DFT results

compound	system	method	remark	kinetic energy of the atoms that stay (at the run's end, after 129 fs) [eV]	gain in potential energy (at the run's end, after 129 fs) [eV]	energy carried off by the damping that stands for the surrounding solid (at the run's end, after 129 fs) [eV]
bare Ru(0001) surface	one impact of a neutral 25 eV F atom, perpendicular impact, aimed 0.77 Å laterally from a surface Ru atom at the very top and 1.30 Å from a deeper Ru atom 2.0 Å beneath the top, 0 K slab	r2SCAN molecular dynamics	one trajectory, not a mean	4.70	5.14	0.36